Computed values

compound & space group & method & remark & enthalpy of mixing ΔH_mix from the Pmmm end members Ru2CoNi and Fe2CoNi [meV per atom] \\
\hline
Fe3RuCo2Ni2 & Fmm2 & BEEF-vdW & doubtful: it includes the strain energy of another functional's geometry & 26.03 \\